ZnGa2SiN4 in I-42m, no. 121
functional: PBEsol0
calculated smallest direct gap: 4.611 eV